Within r2SCAN+U+rVV10, monoclinic silver vanadium iodide AgVI$_3$ (C2/m, No. 12) (remark: the magnetic order is undecided) is found to have a largest atomic moment of 2.72 μB, a magnetisation of 0.00 T and a lead of parallel spins over the best other order of 0.0 meV per magnetic atom.
The (110) face of tetragonal scandium iridium oxide Sc$_2$IrO$_6$ (P4$_2$/mnm, No. 136) was studied in r2SCAN meta-GGA, where its surface energy equals 0.98 J/m2.
The (101) face of tetragonal Y$_2$GeO$_2$ (I4/mmm, No. 139) was studied in r2SCAN meta-GGA (remark: perhaps lowered by a distortion), where its surface energy equals 0.61 J/m2.
Within the study of doping limits (r2SCAN+rVV10, against HSE06's band edges), ZnCN2 (R-3m) is found to have a p-type doping limit above the valence-band top of 0.81 eV and a n-type doping limit below the conduction-band bottom of 0.74 eV.
monoclinic ordered Hg$_{0.4}$Cd$_{0.4}$Zn$_{0.2}$Te (C2, No. 5) was studied in r2SCAN meta-GGA, where its formation energy equals -0.41 eV/atom.
Within HSE06 hybrid DFT, rhombohedral potassium calcium fluoride K$_4$CaF$_6$ (R-3c, No. 167) is found to have a theoretical band gap of 8.39 eV.
Within r2SCAN meta-GGA, the (100) face of monoclinic hafnium cobalt phosphide Hf$_2$CoP (P2$_1$/m, No. 11) (treated as non-magnetic) is found to have a work function of 4.05 eV.
Within r2SCAN meta-GGA, the Y-Cu-Ag-Be compound YCu₃AgBe (#160) is found to have a net magnetic moment of 0.00 μB/atom.
Within r2SCAN meta-GGA, NiSi2 (Fm-3m) is found to have a net magnetic moment of 0.00 μB/atom.
monoclinic Hg$_8$Bi intermetallic (C2/m, No. 12) was studied in r2SCAN+rVV10, where its volume equals 26.3 Å³/atom.
The (10-10) surface of beta-Nb2N (P-31m) was studied in r2SCAN meta-GGA, where its work function equals 3.25 eV.
orthorhombic aluminum oxide AlO (Pnnm, No. 58) was studied in HSE06 hybrid DFT, where its theoretical band gap equals 3.04 eV.
tetragonal rubidium vanadium oxide Rb$_5$V$_3$O$_{10}$ (P4$_1$2$_1$2, No. 92) was studied in r2SCAN+U, where its energy of a vacancy of O in a face equals 4.58 eV.
Within HSE06 hybrid DFT, monoclinic ordered Mg$_{0.8}$Zn$_{0.2}$Se (P2$_1$, No. 4) is found to have a theoretical least direct gap of 3.38 eV, a theoretical band gap with spin-orbit coupling of 3.26 eV, a density of 3.60 g/cm³ and an energy above competing phases of 6 meV/atom.
Cr at the Ti position in monoclinic scandium titanium oxide Sc$_2$Ti$_2$O$_7$ (C2/m, No. 12) was studied in r2SCAN, against HSE06's band edges, where its defect's donor level, below the conduction-band bottom equals 3.23 eV, its defect's acceptor level, above the valence-band top equals 3.85 eV and its defect's deepest level, from the nearer band edge equals 2.21 eV.
Cr3RhN (Pm-3m) was studied in DFT (PBEsol), where its shear modulus equals 160 GPa and its Young's modulus equals 397 GPa.